Calculated properties

Crystal  Space group  Case  Method  Electron affinity [eV]
NaNiO2(010) slab  P21/c, #14  6.0 Å thick  r2SCAN  3.48
Cd4HgS4Se(010) slab  Cm, #8  6.2 Å thick  HISS  3.83
GaAl2Sb3(010) slab  Cc, #9  13.0 Å thick  HISS+SOC  3.99
Cd5S2Se3(11-20) slab  R3m, #160  6.3 Å thick  HISS  3.74
NaAcTe2  -  thin (11-20)-oriented layer, approximately 9 Å thick, {110} in cubic notation, with antimony replacing the outermost actinium  PBEsol  3.95
InGaS2Se  Cmc21, #36  isolated sheet, 1-layer  r²SCAN+D3(BJ)  4.39
Ca2SiO4(001) slab  C2/c, #15  14.9 Å thick  WC  2.42
LuTlPo2(11-20) slab  R-3m, #166  8.8 Å thick  WC  3.29